DFT results

According to r2SCAN on HSE06 geometries, a sulfur substitutional on oxygen in baddeleyite-type hafnium oxide (charge -1, spin 1/2, on the O site with 3 Hf at a mean 2.08 Å, about C1 symmetry, nucleus: Hf with 7 O at 2.06 to 2.27 Å, 3.13 Å from the atom with the most spin) (remark: hardly checked against measurements for such a metal; the orbital term is left out, and may be large; the isotropic part lacks core polarization) has an isotropic hyperfine coupling constant of ¹⁷⁷Hf of -29.1 MHz and an axial part (A∥ − A_iso)/2 of the ¹⁷⁷Hf hyperfine tensor of 5.23 MHz.
According to PBEsol on HSE06 geometries, an oxygen-site vacancy next to a hydrogen interstitial defect in hafnon (hafnium silicate) (charge 0, spin 1/2, about Cs symmetry, nucleus: Hf with 7 O at 2.10 to 2.31 Å and 1 H at 2.33 Å, 3.66 Å from the atom with the most spin) (remark: hardly checked against measurements for such a metal; this charge is never the stable one; the orbital term is left out, and may be large; the isotropic part lacks core polarization) has an isotropic hyperfine coupling constant of ¹⁷⁷Hf of 91.6 MHz and an axial part (A∥ − A_iso)/2 of the ¹⁷⁷Hf hyperfine tensor of 9.70 MHz.
According to DFT-HSE06, C on O's site in HfZrO4 (Pc) (polar orthorhombic phase, Hf and Zr in alternate (001) planes, charge +3, spin 1/2, on the O site with 2 Hf and 2 Zr at a mean 2.19 Å, about C1 symmetry, nucleus: Hf with 7 O at 2.04 to 2.27 Å, 4.8 Å from the atom with the most spin) (remark: the isotropic part lacks core polarization) has an isotropic hyperfine coupling constant of ¹⁷⁷Hf of 11.9 MHz and an axial part (A∥ − A_iso)/2 of the ¹⁷⁷Hf hyperfine tensor of 0.53 MHz.